Simulation summary

monazite-type SrCrO4 was studied in r2SCAN, where its net magnetic moment μ equals 0.00 Bohr magnetons per atom.
NaFe(SeO3)2 in Pna2_1 was studied in r2SCAN+U, where its net magnetic moment μ equals 0.00 Bohr magnetons per atom.